DFT results

compound, system, functional, remark, "free-to-bound emission peak (radiative hole capture, initial q = +1) [eV]"
magnesium aluminate spinel, Nb-for-Mg substitution (Nb_{Mg}), r2SCAN with HSE06 band edges, such peaks were too low in GaN, 2.64